DFT results

We ran r²SCAN+SOC on Si replacing Pt (4-fold site) in NiPt2Pd3Ge3 (Pm, no. 6) (substitution level 1/8) and found that its density of states within about 0.4 eV of the Fermi energy is 0.272 states/eV per atom.

We ran r2SCAN on C replacing N (next to 3 Hf and 3 Zr) in ZrHf2N2 (R3m, no. 160) (substitution level 1/14) and found that its density of states within about 0.4 eV of the Fermi energy is 0.361 states/eV per atom.

When Cd replacing Ca in YCa6Se8 (I4/mmm, no. 139) (substitution level 1/12) is calculated with HSE06, the density of states within about 0.4 eV of the Fermi energy is 0.375 states/eV per atom.

We ran r2SCAN on a neutral As vacancy in ScPd7As2 (I4/mmm) (30-atom cell) and found that its density of states within about 0.4 eV of the Fermi energy is 0.337 states/eV per atom.

We ran PBEsol on NbK2Br2I4 (C2/m, no. 12) and found that its density of states within about 0.4 eV of the Fermi energy is 0.729 states/eV per atom.

We ran PBEsol on Au substituting for Pd in Sc3Pd2Ni (P4/mmm) (1 in 8) and found that its density of states within about 0.4 eV of the Fermi energy is 0.712 states/eV per atom.

When In3Al2Cu3Ni2 (Cm, no. 8) is calculated with HISS, the density of states within about 0.4 eV of the Fermi energy is 0.227 states/eV per atom.

When As substituting for S in NbMoSSe3 (Pmm2) (1 in 4) is calculated with HISS, the density of states within about 0.4 eV of the Fermi energy is 0.296 states/eV per atom.

We ran PBEsol on Ba replacing Sr in PtYCa2Sr (P2/m, no. 10) (substitution level 1/6) and found that its density of states within about 0.4 eV of the Fermi energy is 0.791 states/eV per atom.

We ran LDA on the neutral Nb vacancy (next to 4 C and 2 N) in NbZrCN (Pmm2, no. 25) (cell size N_atoms = 32) and found that its density of states within about 0.4 eV of the Fermi energy is 0.309 states/eV per atom.

When Zr substituting for Hf (4-fold site) in Hf6PdAs2 (P31m) (1 in 18) is calculated with SOGGA, the density of states within about 0.4 eV of the Fermi energy is 0.607 states/eV per atom.

We ran r2SCAN on Zn2Au2LaMg (C2/m, no. 12) and found that its density of states within about 0.4 eV of the Fermi energy is 0.552 states/eV per atom, its G_Hill is 16.59 GPa, its VRH Young's modulus is 46.72 GPa, its νH is 0.408, its longitudinal sound speed in the polycrystalline material is 3.389 km s⁻¹ and its polycrystalline transverse sound velocity is 1.335 km s⁻¹.

We ran PBEsol on Mg5Pt20Zn13Sn2 (P1) (far pair) and found that its density of states within about 0.4 eV of the Fermi energy is 0.227 states/eV per atom.

When neutral Au on the P site in AuSrP (Pmmm, no. 47) (cell size N_atoms = 24) is calculated with WC, the density of states within about 0.4 eV of the Fermi energy is 0.282 states/eV per atom.

When the neutral Ag vacancy (site 3 of 3) in Ag5Pt3 (R-3m, no. 166) (cell size N_atoms = 32) is calculated with r2SCAN, the density of states within about 0.4 eV of the Fermi energy is 0.387 states/eV per atom.

When Sb replacing Pd (site 2 of 2) in D024 Pd3Ti (substitution level 1/36) is calculated with LDA, the density of states within about 0.4 eV of the Fermi energy is 0.747 states/eV per atom.